{"formula": "LaYPd4", "sg": "Cmcm, #63", "xc": "r2SCAN, harmonic", "frequency of the lowest-lying optic mode at the Brillouin-zone centre (r²SCAN, imaginary taken as negative) [cm^-1]": 59, "r2SCAN wavenumber of the highest optical mode at Γ excluding the non-analytical term [cm^-1]": 182, "softest cell-doubling zone-boundary phonon in r2SCAN (imaginary frequencies given as negative) [cm^-1]": 25, "largest-magnitude imaginary frequency in the r2SCAN phonon spectrum (shown as negative, 0 if none) [cm^-1]": 0, "highest phonon frequency calculated with r2SCAN [cm^-1]": 182, "mean phonon wavenumber at the r²SCAN level [cm^-1]": 116}
{"formula": "Sr2ScNbO6", "sg": "P21/c", "xc": "r2SCAN, harmonic", "frequency of the lowest-lying optic mode at the Brillouin-zone centre (r²SCAN, imaginary taken as negative) [cm^-1]": 81, "r2SCAN wavenumber of the highest optical mode at Γ excluding the non-analytical term [cm^-1]": 813, "softest cell-doubling zone-boundary phonon in r2SCAN (imaginary frequencies given as negative) [cm^-1]": 67, "largest-magnitude imaginary frequency in the r2SCAN phonon spectrum (shown as negative, 0 if none) [cm^-1]": 0, "highest phonon frequency calculated with r2SCAN [cm^-1]": 813, "mean phonon wavenumber at the r²SCAN level [cm^-1]": 314}
{"formula": "Ba3GeO5", "sg": "I4/mcm, #140", "xc": "r2SCAN, harmonic", "frequency of the lowest-lying optic mode at the Brillouin-zone centre (r²SCAN, imaginary taken as negative) [cm^-1]": -37, "r2SCAN wavenumber of the highest optical mode at Γ excluding the non-analytical term [cm^-1]": 754, "softest cell-doubling zone-boundary phonon in r2SCAN (imaginary frequencies given as negative) [cm^-1]": -81, "largest-magnitude imaginary frequency in the r2SCAN phonon spectrum (shown as negative, 0 if none) [cm^-1]": -81, "highest phonon frequency calculated with r2SCAN [cm^-1]": 774}
{"formula": "Ca5PN5", "sg": "Pbcm", "xc": "r2SCAN, harmonic", "frequency of the lowest-lying optic mode at the Brillouin-zone centre (r²SCAN, imaginary taken as negative) [cm^-1]": 48, "r2SCAN wavenumber of the highest optical mode at Γ excluding the non-analytical term [cm^-1]": 880, "softest cell-doubling zone-boundary phonon in r2SCAN (imaginary frequencies given as negative) [cm^-1]": -36, "largest-magnitude imaginary frequency in the r2SCAN phonon spectrum (shown as negative, 0 if none) [cm^-1]": -36, "highest phonon frequency calculated with r2SCAN [cm^-1]": 886}
{"formula": "Li2MgH4", "sg": "Pbam, #55", "xc": "r2SCAN+rVV10, harmonic", "frequency of the lowest-lying optic mode at the Brillouin-zone centre (r²SCAN, imaginary taken as negative) [cm^-1]": 141, "r2SCAN wavenumber of the highest optical mode at Γ excluding the non-analytical term [cm^-1]": 1343, "softest cell-doubling zone-boundary phonon in r2SCAN (imaginary frequencies given as negative) [cm^-1]": 89, "largest-magnitude imaginary frequency in the r2SCAN phonon spectrum (shown as negative, 0 if none) [cm^-1]": 0, "highest phonon frequency calculated with r2SCAN [cm^-1]": 1353, "mean phonon wavenumber at the r²SCAN level [cm^-1]": 667}
{"formula": "LaNb2Ge2", "sg": "I4/mmm, #139", "xc": "r2SCAN, harmonic", "frequency of the lowest-lying optic mode at the Brillouin-zone centre (r²SCAN, imaginary taken as negative) [cm^-1]": 126, "r2SCAN wavenumber of the highest optical mode at Γ excluding the non-analytical term [cm^-1]": 256, "softest cell-doubling zone-boundary phonon in r2SCAN (imaginary frequencies given as negative) [cm^-1]": 85, "largest-magnitude imaginary frequency in the r2SCAN phonon spectrum (shown as negative, 0 if none) [cm^-1]": 0, "highest phonon frequency calculated with r2SCAN [cm^-1]": 266, "mean phonon wavenumber at the r²SCAN level [cm^-1]": 168}
{"formula": "Ba2SrWO6", "sg": "C2/m, #12", "xc": "r2SCAN, harmonic", "frequency of the lowest-lying optic mode at the Brillouin-zone centre (r²SCAN, imaginary taken as negative) [cm^-1]": 60, "r2SCAN wavenumber of the highest optical mode at Γ excluding the non-analytical term [cm^-1]": 812, "softest cell-doubling zone-boundary phonon in r2SCAN (imaginary frequencies given as negative) [cm^-1]": -21, "largest-magnitude imaginary frequency in the r2SCAN phonon spectrum (shown as negative, 0 if none) [cm^-1]": -21, "highest phonon frequency calculated with r2SCAN [cm^-1]": 814}
{"formula": "C11b TaNi2", "xc": "r2SCAN, harmonic", "frequency of the lowest-lying optic mode at the Brillouin-zone centre (r²SCAN, imaginary taken as negative) [cm^-1]": 175, "r2SCAN wavenumber of the highest optical mode at Γ excluding the non-analytical term [cm^-1]": 258, "softest cell-doubling zone-boundary phonon in r2SCAN (imaginary frequencies given as negative) [cm^-1]": -10, "largest-magnitude imaginary frequency in the r2SCAN phonon spectrum (shown as negative, 0 if none) [cm^-1]": -10, "highest phonon frequency calculated with r2SCAN [cm^-1]": 270}
{"formula": "ScTaGe", "sg": "I4/mmm, #139", "xc": "r2SCAN, harmonic", "frequency of the lowest-lying optic mode at the Brillouin-zone centre (r²SCAN, imaginary taken as negative) [cm^-1]": 118, "r2SCAN wavenumber of the highest optical mode at Γ excluding the non-analytical term [cm^-1]": 234, "softest cell-doubling zone-boundary phonon in r2SCAN (imaginary frequencies given as negative) [cm^-1]": -52, "largest-magnitude imaginary frequency in the r2SCAN phonon spectrum (shown as negative, 0 if none) [cm^-1]": -53, "highest phonon frequency calculated with r2SCAN [cm^-1]": 240}
{"formula": "SrCa2Mg", "sg": "P4mm", "xc": "r2SCAN, harmonic", "frequency of the lowest-lying optic mode at the Brillouin-zone centre (r²SCAN, imaginary taken as negative) [cm^-1]": 84, "r2SCAN wavenumber of the highest optical mode at Γ excluding the non-analytical term [cm^-1]": 188, "softest cell-doubling zone-boundary phonon in r2SCAN (imaginary frequencies given as negative) [cm^-1]": 44, "largest-magnitude imaginary frequency in the r2SCAN phonon spectrum (shown as negative, 0 if none) [cm^-1]": 0, "highest phonon frequency calculated with r2SCAN [cm^-1]": 188, "mean phonon wavenumber at the r²SCAN level [cm^-1]": 113}